First-principles data

## NaMoO3F (space group Pc)
HSE results
volume per atom: 13.4 Å^3/atom

## Zr2CoIrBi2 (space group P-4m2)
r2SCAN+rVV10 results
formation energy per atom: -0.59 eV per atom

## Sr8Al12O21Te2 (space group Pm)
r2SCAN with independent particles and HSE06's gap results
high-frequency dielectric constant ε_∞ in the independent-particle approximation: 3.28
Abbe no.: 15.5
spread in the absorption edge across light polarizations: 0.62 eV
optical absorption coefficient α at 589 nm: 0.00 per μm

## InGaO3 (space group R3c)
HSE results
formation energy per atom: -1.74 eV per atom